Ca18Mg5PtO24 (space group #2) / PBE0 / average volume per atom 12.9 Å3/atom
K2Ra2BaO4 (space group #12) / r²SCAN / average volume per atom 24.1 Å3/atom
BaAl2C2 (space group #38) / r²SCAN / average volume per atom 16.3 Å3/atom
BeAl15Hf7O36(AsO4) (space group #1) / r2SCAN0 / average volume per atom 10.9 Å3/atom